{"formula": "HfTaV4N6", "sg": "P3m1, no. 156", "case": "-2.4% isotropic strain within the (10-10) plane", "xc": "LDA", "density of states within about 0.4 eV of the Fermi level [states/eV per atom]": 0.665, "energy relative to the unstrained cell [meV/atom]": 17.95, "mean in-plane stress, positive in tension [GPa]": -12.48}
{"formula": "BiSbTe3", "sg": "C2/m", "case": "C2/m order with 56% unlike pairs", "xc": "PBE+D3(BJ)", "lattice constant a [Å]": 20.16, "lattice constant b [Å]": 4.319, "lattice constant c [Å]": 7.492, "density [g/cm³]": 7.322, "mean distance to the nearest neighbour [Å]": 3.038, "β of the conventional cell [°]": 97.08}